First-principles data

We ran r2SCAN+D3(BJ) on HfTe (#129) and found that its lattice constant a is 3.703 Å, its lattice constant c is 7.170 Å, its density is 10.34 g/cm³, its mean distance to the nearest neighbour is 2.926 Å, its shortest distance from Hf to its first shell of neighbours is 2.926 Å and its longest distance from Hf to its first shell of neighbours is 3.135 Å. We ran PET-OMAD-S (machine-learned potential) on W5Mo4 (#139) (+3% uniaxial deformation along [110]) and found that its volume is 15.7 Å³/atom. When α-tungsten hexachloride (pressure: 1.5 GPa) is calculated with HLE17 (remark: doubtful), the electron effective mass is 1.42 m_e. We ran PET-OMat-S (machine-learned potential) on ZrSi5Ge6 (#21) and found that its shear modulus (Hill average) is 24.48 GPa, its Young's modulus (Hill average) is 65.21 GPa, its Poisson's ratio (Hill average) is 0.332, its longitudinal speed of sound in a polycrystal is 4.960 km/s, its transverse speed of sound in a polycrystal is 2.488 km/s and its elastic Debye temperature is 290.7 K. When LaScAg2Cd2P4 (P3m1) is calculated with DFT (r2SCAN), the volume is 21.0 Å³/atom. When MnAu8Cu2 (#12) (-0.75% biaxial strain parallel to (100)) is calculated with hybrid DFT (HSE06), the magnetic moment is 0.41 μB/atom. When HfPo (F-43m) is calculated with DFT (r2SCAN), the computed band gap is 0.00 eV. When TiRuNi3Al3 (#38) is calculated with DFT-PBEsol, the volume is 12.5 Å³/atom. We ran BEEF-vdW on Cu2SiTe3 (#8) (Imm2 atomic arrangement) (remark: doubtful: it includes the strain energy of another functional's geometry) and found that its energy relative to the Cc order is 2.216 meV/atom. We ran evGW@r2SCAN on Mg3PbZn2S6 (#1) and found that its computed band gap is 3.23 eV. When BaNi4InO7 (#216) is calculated with MACE-MPA-0 (machine-learned potential), the lowest optical phonon at the zone centre (negative if imaginary) is -118.1 cm⁻¹. When KScSe2 (#127) is calculated with GW (G0W0 from r2SCAN), the computed smallest direct gap is 2.316 eV. When YSc2GaN4 (Cm) (on the lattice of YSc2InN4) is calculated with DFT (r2SCAN), the computed band gap is 1.11 eV. We ran DFT-PBEsol on MnFe2Pt2Pd5 (P4mm) (-2.4% biaxial strain in the (001) plane, other dimensions held) and found that its density of states within about 0.2 eV of the Fermi level is 1.019 states/eV per atom, its spin polarisation near the Fermi level is -17.85 %, its largest spin moment on one atom is 3.563 μB and its mean in-plane stress, positive in tension is -12.23 GPa. When CdIr2Ga2 (#127) is calculated with vdW-DF2, the density of states within about 0.2 eV of the Fermi level is 0.267 states/eV per atom. We ran PET-OMat-S (machine-learned potential) on VZrS4 (I-4) and found that its bulk modulus is 8 GPa. When HoY2O4I (#123) is calculated with DFT-PBEsol, the density is 6.351 g/cm³, the mean distance to the nearest neighbour is 2.360 Å, the lattice constant a is 3.910 Å, the lattice constant c is 9.126 Å and the mean distance from the Y site to its 4 nearest neighbours is 2.150 Å. We ran OFR2 on KAgPtF6 (#149) (+1% biaxial strain parallel to (0001)) and found that its energy relative to the unstrained cell is 0.451 meV/atom and its mean in-plane stress, positive in tension is 0.607 GPa. We ran DFT (r2SCAN) on PbGa2Te4 (#66) (remark: doubtful) and found that its hole mass (harmonic mean over directions) is 0.452 m_e. When LiAlSe2 (lithium aluminum selenide) (#43) is calculated with DFT-PBEsol, the median energy of the optical transitions is 5.886 eV. When Sr2PtCu (#194) (+1.5% biaxial strain parallel to (0001)) is calculated with r2SCAN+SOC, the density of states within about 0.2 eV of the Fermi level is 0.665 states/eV per atom, the energy relative to the unstrained cell is 4.575 meV/atom and the mean in-plane stress, positive in tension is 1.485 GPa. We ran HSEsol on ordered BaMg2Zn0.5Cd0.5Cu (#99) and found that its computed band gap is 0.00 eV. We ran PET-OMat-S (machine-learned potential) on NiAgPd2In2 (#156) and found that its formation energy is -0.29 eV/atom. We ran hybrid DFT (HSE06) on ordered Cs0.25Rb0.25K0.5Cl (#10) and found that its volume is 36.0 Å³/atom. When Sc5AsTe4 (#71) is calculated with DFT (r2SCAN), the density of states within about 0.2 eV of the Fermi level is 0.706 states/eV per atom, the shear modulus (Hill average) is 35.24 GPa, the Young's modulus (Hill average) is 90.40 GPa, the Poisson's ratio (Hill average) is 0.283, the longitudinal speed of sound in a polycrystal is 4.603 km/s and the transverse speed of sound in a polycrystal is 2.534 km/s. We ran DFT (r2SCAN) on ReNi4 (I4/m) and found that its elastic constant C33 is 374.2 GPa, its elastic constant C44 is 178.7 GPa, its Poisson's ratio (Hill average) is 0.300, its longitudinal speed of sound in a polycrystal is 5.922 km/s, its transverse speed of sound in a polycrystal is 3.166 km/s and its elastic Debye temperature is 471.1 K. When Ca2Ir4ZnGa3 (#115) is calculated with DFT (r2SCAN), the bulk modulus is 131 GPa. We ran DFT (r2SCAN) on Ni5LiP (P4/mmm) (+3% uniaxial strain along [110]) and found that its computed band gap is 0.00 eV. When ordered Mg0.5Hg0.5SnP2 (#82) is calculated with DFT (r2SCAN), the elastic constant C13 is 51.73 GPa, the elastic constant C33 is 89.67 GPa, the elastic constant C44 is 42.30 GPa, the Poisson's ratio (Hill average) is 0.293, the longitudinal speed of sound in a polycrystal is 4.684 km/s and the transverse speed of sound in a polycrystal is 2.532 km/s. When Ta5W3 (#155) (+2% strain along [0001], no Poisson relaxation) is calculated with DFT (r2SCAN), the computed band gap is 0.00 eV. When N (nitrogen) (#71) (pressure: 4.5 GPa) is calculated with TASK, the onset of strong absorption (10 per μm) is 8.689 eV, the reflectance at 589 nm is 3.837 %, the refractive index at 589 nm is 1.487, the extinction coefficient at 589 nm is 0.000, the refractive index at 193 nm is 1.628 and the extinction coefficient at 193 nm is 0.000. Experiment gives N2 (solid) at ambient pressure a refractive index of 1.22 (at 488 nm, 60 K). When Sc2O3 (scandia) (#148) is calculated with TPSS, the computed smallest direct gap is 4.450 eV. In experiments on Sc2O3 (bixbyite, Ia-3), the band gap is 6.3 eV.